- aqueous cleavage of the Si-C bond of Si(OH)3-CH2OH (a cluster model of a low-k film, as made or after a plasma) by HF, 3 additional explicit water molecules, 1 M etchant, associative mechanism: LC-ωPBE-D3(BJ)/SMD//B3LYP-D4 (remark: this method missed its lab check; the change with temperature is unreliable) per-bond log10 TST rate (rate in s⁻¹) for 1 M etchant at T = 80 °C -11.5
- the aqueous cleavage of the Zr-O bond of Zr(OH)3-OZr(OH)3 (a cluster model of ZrO2) by water, 3 further explicit waters, in pure water, hydrolysis: PBE0-D3(BJ)/SMD//B3LYP-D4 (remark: this method missed its lab check; the change with temperature is unreliable; the metal has fewer neighbors than in many solids, so may react far more easily than its film; the metal may hold too few waters; ωB97M-V's barriers on metals are below measured ones; forms with a further bridge, which can be much lower, were left out) log10 of the Eyring rate constant per bond (s⁻¹) in pure water at 80 °C 6.2, log10 of the Eyring rate constant per bond (s⁻¹) in pure water at 160 °C 7.2
- Si(OH)3–NHCH3 + H3O⁺(aq) (Si–N acid hydrolysis, SiCN cluster model), 3 additional explicit water molecules, 1 M etchant, associative mechanism: LC-ωPBE-D3(BJ)/SMD//B3LYP-D4 (remark: this method missed its lab check; the change with temperature is unreliable; ωB97M-V's Si-N barriers are far below those from measured etch rates) per-bond log10 TST rate (rate in s⁻¹) for 1 M etchant at T = 80 °C 7.6, per-bond log10 TST rate (rate in s⁻¹) for 1 M etchant at T = 160 °C 7.4
- aqueous cleavage of the Si-F bond of Si(OSiH3)(OH)2-F (a cluster model of fluorinated SiO2) by water, +3 explicit H2O, pure H2O, associative: LC-ωPBE-D3(BJ)/SMD//B3LYP-D4 (remark: this method missed its lab check; the change with temperature is unreliable) log10 of the Eyring rate constant per bond (s⁻¹) in pure water at 80 °C 0.5, log10 of the Eyring rate constant per bond (s⁻¹) in pure water at 160 °C 1.1
- breaking of the Si-N bond by NH2O⁻(aq) in SiN_x modeled as the cluster Si(NH2)2(OH)-NHSiH3, 3 additional explicit water molecules, 1 M etchant, associative mechanism: ωB97M-V/C-PCM//B3LYP-D4 (remark: this method missed its lab check; the change with temperature is unreliable; ωB97M-V's Si-N barriers are far below those from measured etch rates) per-bond log10 TST rate (rate in s⁻¹) for 1 M etchant at T = 80 °C 3.0
- the aqueous cleavage of the Si-Ge bond of SiH(GeH3)(OH)-GeH3 (a cluster model of SiGe) by water, 3 further explicit waters, in pure water, direct path with no adduct: DLPNO-CCSD(T)/CBS//B3LYP-D4 plus ωB97M-V/SMD solvation (remark: this method missed its lab check; the change with temperature is unreliable; ωB97M-V's barriers for Ge and SiGe are far above those from measured etch rates) log10 of the Eyring rate constant per bond (s⁻¹) in pure water at 80 °C -2.5, log10 of the Eyring rate constant per bond (s⁻¹) in pure water at 160 °C -1.2
- Si–F cleavage reaction of SiH3-F with OH⁻ in water, 3 additional explicit water molecules, 1 M etchant, associative mechanism: ωB97M-V/C-PCM//B3LYP-D4 (remark: this method missed its lab check; the change with temperature is unreliable; rough, as its top isn't a saddle) per-bond log10 TST rate (rate in s⁻¹) for 1 M etchant at T = 80 °C 6.7
- aqueous oxidation of the Si-As bond of SiH2(OH)-AsH2 (a cluster model of arsenic-doped silicon) by peracetic acid, 3 extra explicit H2O, [etchant] = 1 M, multistep oxidation pathway: LC-ωPBE-D3(BJ)/SMD//B3LYP-D4 (remark: this method missed its lab check; the change with temperature is unreliable; B3LYP-D4 and ωB97M-V disagree, so the saddle may be misplaced) per-bond log10 TST rate (rate in s⁻¹) for 1 M etchant at T = 80 °C -4.9
- breaking of the Si-N bond by OH⁻(aq) in SiN_x modeled as the cluster Si(OH)2F-NHSiH3, 3 additional explicit water molecules, 1 M etchant, associative mechanism: LC-ωPBE-D3(BJ)/SMD//B3LYP-D4 (remark: this method missed its lab check; the change with temperature is unreliable; ωB97M-V's Si-N barriers are far below those from measured etch rates) per-bond log10 TST rate (rate in s⁻¹) for 1 M etchant at T = 80 °C 5.0
- aqueous oxidation of the Si-Si bond of Si(OH)-Si under the dimer of a nine-atom cage cut from Si(100) and capped with H (a cluster model of silicon) by H2O2, 3 extra explicit H2O, [etchant] = 1 M, multistep oxidation pathway: LC-ωPBE-D3(BJ)/SMD//B3LYP-D4 (remark: this method missed its lab check; the change with temperature is unreliable) per-bond log10 TST rate (rate in s⁻¹) for 1 M etchant at T = 80 °C -4.4
- breaking of the Si-O bond of Si(OH)2-O by HF under aqueous conditions in strained SiO2 modeled as the cyclic cluster Si(OH)2O(SiH2O), 3 additional explicit water molecules, 1 M etchant, associative mechanism: PBE0-D3(BJ)/SMD//B3LYP-D4 (remark: this method missed its lab check; the change with temperature is unreliable) per-bond log10 TST rate (rate in s⁻¹) for 1 M etchant at T = 80 °C 6.8
- aqueous cleavage of the Ge-Si bond of Ge(OSiH3)(SiH3)2-SiH3 (a cluster model of SiGe under its native oxide) by F⁻, 3 additional explicit water molecules, 1 M etchant, associative mechanism: ωB97M-V/C-PCM//B3LYP-D4 (remark: this method missed its lab check; the change with temperature is unreliable; ωB97M-V's barriers for Ge and SiGe are far above those from measured etch rates) per-bond log10 TST rate (rate in s⁻¹) for 1 M etchant at T = 80 °C -9.0
- aqueous cleavage of the Si-C bond of Si(OH)3-C≡CH (a cluster model of a low-k film, as made or after a plasma) by F⁻, 3 additional explicit water molecules, 1 M etchant, associative mechanism: r²SCAN-D4/SMD//B3LYP-D4 (remark: this method missed its lab check; the change with temperature is unreliable; B3LYP-D4 and ωB97M-V disagree, so the saddle may be misplaced) per-bond log10 TST rate (rate in s⁻¹) for 1 M etchant at T = 80 °C 4.2
- OH⁻-mediated Ga–Sb bond scission in the GaSb model cluster GaCl2(H2O)-SbH2 in water, reactants plus 3 explicit H2O, etchant conc. 1 M, hydrolysis route: LC-ωPBE-D3(BJ)/SMD//B3LYP-D4 (remark: this method missed its lab check; the change with temperature is unreliable; the metal has fewer neighbors than in many solids, so may react far more easily than its film; the metal may hold too few waters; ωB97M-V's barriers on metals are below measured ones) per-bond log10 TST rate (rate in s⁻¹) for 1 M etchant at T = 80 °C -11.7
- the aqueous cleavage of the Si-O bond of Si(OH)3-OTi(OH)3 (a cluster model of a silicate of Ti) by water (helped by H3PO4), 3 further explicit waters, etchant at 1 mol/L, associative path: r²SCAN-D4/SMD//B3LYP-D4 (remark: this method missed its lab check; the change with temperature is unreliable; the metal has fewer neighbors than in many solids, so may react far more easily than its film; the metal may hold too few waters; forms with a further bridge, which can be much lower, were left out) per-bond log10 TST rate (rate in s⁻¹) for 1 M etchant at T = 80 °C 0.6, per-bond log10 TST rate (rate in s⁻¹) for 1 M etchant at T = 160 °C 0.5
- aqueous cleavage of the Si-Si bond of SiH(OSiH3)2-SiH3 (a cluster model of silicon's native oxide) by HF, 3 additional explicit water molecules, 1 M etchant, associative mechanism: ωB97M-V/C-PCM//B3LYP-D4 (remark: this method missed its lab check; the change with temperature is unreliable) per-bond log10 TST rate (rate in s⁻¹) for 1 M etchant at T = 80 °C -4.2
- aqueous cleavage of the Si-O bond of Si(CH(CH3)2)(OH)2-OSiH3 (a cluster model of a low-k film or a silane's monolayer) by water (helped by H3PO4), 3 additional explicit water molecules, 1 M etchant, associative mechanism: r²SCAN-D4/SMD//B3LYP-D4 (remark: this method missed its lab check; the change with temperature is unreliable) per-bond log10 TST rate (rate in s⁻¹) for 1 M etchant at T = 80 °C -2.6, per-bond log10 TST rate (rate in s⁻¹) for 1 M etchant at T = 160 °C -1.9
- wet-etch step in which aqueous F⁻ breaks the Ge-Sn bond of the GeSn cluster model Ge(OH)3-SnH3, 3 additional explicit water molecules, 1 M etchant, associative mechanism: r²SCAN-D4/SMD//B3LYP-D4 (remark: this method missed its lab check; the change with temperature is unreliable) per-bond log10 TST rate (rate in s⁻¹) for 1 M etchant at T = 80 °C -1.8
- Si-O bond-breaking step in wet etching of low-k SiCOH (modeled by the Si(CH3)2(OH)-OSi(OH)3 cluster) by aqueous OH⁻, 3 additional explicit water molecules, 1 M etchant, associative mechanism: r²SCAN-D4/SMD//B3LYP-D4 (remark: this method missed its lab check; the change with temperature is unreliable) per-bond log10 TST rate (rate in s⁻¹) for 1 M etchant at T = 80 °C 0.3
- aqueous cleavage of the Ge-Si bond of Ge(OSiH3)2(SiH3)-SiH3 (a cluster model of SiGe under its native oxide) by HF, 3 additional explicit water molecules, 1 M etchant, associative mechanism: LC-ωPBE-D3(BJ)/SMD//B3LYP-D4 (remark: this method missed its lab check; the change with temperature is unreliable; ωB97M-V's barriers for Ge and SiGe are far above those from measured etch rates) per-bond log10 TST rate (rate in s⁻¹) for 1 M etchant at T = 80 °C -12.8
- cleavage of the Si–Si bond in the Si cluster model Si(SiH3)(OH)2-SiH3 by HF in water, 3 additional explicit water molecules, 1 M etchant, associative mechanism: r²SCAN-D4/SMD//B3LYP-D4 (remark: this method missed its lab check; the change with temperature is unreliable) per-bond log10 TST rate (rate in s⁻¹) for 1 M etchant at T = 80 °C 1.0
- the aqueous oxidation of the Si-Si bond of SiH2(SiH3)-SiH3 (a cluster model of silicon) by ClO⁻, 3 further explicit waters, etchant at 1 mol/L, multistep oxidation: r²SCAN-D4/SMD//B3LYP-D4 (remark: this method missed its lab check; the change with temperature is unreliable) per-bond log10 TST rate (rate in s⁻¹) for 1 M etchant at T = 80 °C 3.6
- the aqueous cleavage of the In-O bond of In(OH)2(H2O)-OZn(OH)(H2O)2 (a cluster model of an oxide of In, Ga, Zn or Sn, such as IGZO or ITO) by acid hydrolysis with H3O⁺, 3 further explicit waters, etchant at 1 mol/L, hydrolysis: LC-ωPBE-D3(BJ)/SMD//B3LYP-D4 (remark: this method missed its lab check; the change with temperature is unreliable; the metal has fewer neighbors than in many solids, so may react far more easily than its film; the metal may hold too few waters; ωB97M-V's barriers on metals are below measured ones; forms with a further bridge, which can be much lower, were left out) per-bond log10 TST rate (rate in s⁻¹) for 1 M etchant at T = 80 °C 5.4, per-bond log10 TST rate (rate in s⁻¹) for 1 M etchant at T = 160 °C 6.6
- NbO(OH)2-NHNbO(OH)2 + H2O reaction (aq, Nb–N cleavage, cluster model of oxidized Nb nitride surface), extra explicit H2O: 3, medium: pure water, reaction: hydrolysis: ωB97M-V/C-PCM//B3LYP-D4 (remark: this method missed its lab check; the change with temperature is unreliable; the metal has fewer neighbors than in many solids, so may react far more easily than its film; the metal may hold too few waters; ωB97M-V's barriers on metals are below measured ones; forms with a further bridge, which can be much lower, were left out) log10 of the Eyring rate constant per bond (s⁻¹) in pure water at 80 °C 8.8, log10 of the Eyring rate constant per bond (s⁻¹) in pure water at 160 °C 9.7